Simulation summary

According to r2SCAN+D4, Ag4CuLa8Mg2Zn (No. 10) (remark: doubtful: it includes the strain energy of another functional's geometry) has an energy of mixing ΔE_mix (reference states: MgLa4Ag2Zn and MgLa4Ag2Cu, both in space group R-3m) of -2.121 meV per atom.